Computed values

MACE-MPA-0 (machine-learned potential) predicts that trigonal InBNP [P3m1, #156] (with the lattice vectors of GaBNP) has a stiffness matrix element C44 of 11.07 GPa and a ν_VRH of 0.408.
SevenNet-0 (machine-learned potential) gives hexagonal Mn3Ir2Al3 [P-6m2, #187] a stiffness matrix element C44 of 31.70 GPa.
MEAM (force field) predicts that tetragonal MnFe5Ni6 [P4/mmm, #123] has a stiffness matrix element C44 of 78.57 GPa.
MACE-MPA-0 (machine-learned potential) gives rhombohedral NaAgO [R3m, #160] a stiffness matrix element C44 of 21.96 GPa.